Computed values

At the rev-vdW-DF2 level, Al-site Cd in AuAlS2 (space group Ibam) (sublattice concentration 1/8) shows a substitution energy E_sub of 2.17 eV.
At the r2SCAN+D3(BJ)-ATM level, Mg4Pd3Au (space group R-3m) shows a formation energy from the elements of -0.70 eV/atom.
At the vdW-DF3-opt2 level, the neutral H interstitial in Y3GeTe2 (space group P-3m1) (24-atom supercell, referenced to the pure elements) (remark: doubtful: it includes the strain energy of another functional's geometry) shows a defect formation enthalpy ΔHf of 0.01 eV.
At the PET-OMat-S (machine-learned potential) level, the (010) surface of TiWNi2Si2 (space group P21/m) (3.6 Å film) shows a surface energy γ of 2.31 J/m².
At the DFT-r2SCAN level, P-site Se in LaPd5P (space group P4/mmm) (sublattice concentration 1/4) shows a cell parameter a of 4.123 Å, a cell length c of 7.180 Å, a ⟨dNN⟩ (dopant site, 8-fold coordination) of 2.584 Å and a volume change per atom of 1.725 %.
At the HSE06+D3 level, a two-dimensional (2D) nanosheet of PdSnSe4 (space group C2/m) (thickness of 4 layers) shows a cleaving energy of 0.33 J/m².
According to SevenNet-l3i5 (machine-learned potential), the (11-20) facet of La2CuZnSi2 (space group P-6m2) (4.2 Å thick film) has a surface energy γ of 1.14 J/m².
According to DFT-r2SCAN, TaVSi (space group P4/nmm) has a cell parameter a of 3.535 Å, a cell length c of 6.977 Å, a density ρ of 9.900 g/cm3, an average nearest-neighbor distance of 2.542 Å and a mean nearest-neighbour (NN) distance of tantalum for a coordination number of 5 of 2.616 Å.
At the r2SCAN+D3(BJ) level, the (001) facet of α-CV2 (12.5 Å thick film) shows a workfunction of 3.30 eV.
At the rMS-RPBEl level, NiNb2S4Te2 (space group C2/m) shows a density of states within about 0.4 eV of the Fermi energy of 0.235 states/eV per atom.
At the SOGGA level, Ga substituting for Ti in K2Ag2TiS4 (space group C222) (1 in 4) shows a theoretical widest gap in the density of states around EF of 1.706 eV and a theoretical gap between the highest occupied and lowest unoccupied levels of 0.000 eV.
According to optB88-vdW, the (010) facet of BaMgAuGa2 (space group Imm2) (11.4 Å thick film) has a theoretical Eg of 0.00 eV.